Computed values

* trigonal Be2B7N7Te2 [P3, No. 143]: G0W0 with spin-orbit coupling calculated E_gap 3.01 eV
* TlCu4S3 [P4/mmm], (001) surface: r2SCAN γ_surf 0.21 J/m^2
* TlF3 [Pnma]: a fit to the RPA's screening (on r2SCAN's bands) range-separation parameter 1.38 Å⁻¹
* InGa3(BO3)4 [R32], gap: G0W0: the Bethe-Salpeter equation (on r2SCAN's bands, from G0W0's gap) calculated lowest dipole-allowed excitonic transition energy (using the G_0W_0 gap) 5.06 eV
* Ba3SnIr2O9 [P63/mmc]: r2SCAN ΔE vs. competing phases 26 meV atom⁻¹
* tetragonal Ba2HgSe2 [P4/nmm, No. 129]: HSE06 calculated E_gap 0.74 eV
* monoclinic Bi2CuHf4S11Cl [P2_1/m, No. 11]: r2SCAN+rVV10 ρ 6.06 g/cm3, energy of cohesion 5.05 eV/atom
* hexagonal WSi2N4 [P6_3/mmc, No. 194]: HSE06 calculated E_gap 2.59 eV